Simulation summary

When tin nitride (Sn₃N₄) (space group I4̄3d, No. 220) is calculated with DFT-r2SCAN, the G_Hill is 48.54 GPa, the Young's modulus (Voigt–Reuss–Hill average) is 123.8 GPa, the stiffness matrix element C11 is 120.8 GPa, the stiffness matrix element C12 is 77.50 GPa and the stiffness matrix element C44 is 82.65 GPa. Measurements on Sn3N4 (γ, spinel, Fd-3m) find a shear modulus of 64 GPa (nanoindentation).

When ordered W₀.₇₅Mo₀.₂₅Se₂ (space group P6̄m2, No. 187) is calculated with rVV10, the G_Hill is 33.10 GPa, the Young's modulus (Voigt–Reuss–Hill average) is 81.63 GPa, the stiffness matrix element C11 is 172.3 GPa, the stiffness matrix element C12 is 38.63 GPa and the stiffness matrix element C13 is 14.04 GPa.